Calculated properties

| Formula | Symmetry | Case | Theory | Conduction band minimum below the vacuum level [eV] |
|---|---|---|---|---|
| B1 cesium chloride | - | (001) facet, film 13.8 angstroms in thickness | DFT-LDA | 1.45 |
| HfSn2Se6 | C2/m | two-dimensional crystal, 2-layer | optB88-vdW | 5.98 |
| silver copper sulfide | Cmcm | (010) facet, film 10.1 angstroms in thickness | r2SCAN meta-GGA | 4.36 |
| CaAlAs | P3m1 | (11-20) surface, 5.9 Å film | DFT-LDA | 3.54 |
| germanium arsenide | - | two-dimensional crystal | revPBE | 3.71 |
| InGa2AlAs4 | R3m | (11-20) surface, 10.3 Å film | AM05 | 3.97 |
| Zn4SSe3 | R3m | (11-20) surface, 9.8 Å film | r2SCAN meta-GGA | 3.51 |
| BaSeS3 | P21/m | (001) facet, film 13.6 angstroms in thickness | PBE+D3(BJ) | 3.61 |
| ThCr2Si2-type BaZn2P2 | - | (101) facet, film 11.4 angstroms in thickness | revPBE | 3.92 |
| Cs3K2Cl5 | P4/mmm | (110) facet, film 8.6 angstroms in thickness | BLYP | 0.31 |
| chalcopyrite AgInSe2 | I-42d | (110) surface, 8.8 Å film | PBEsol+D3(BJ) | 4.68 |
| lead bromide | P-3m1 | two-dimensional crystal, 2-layer | r2SCAN meta-GGA | 4.15 |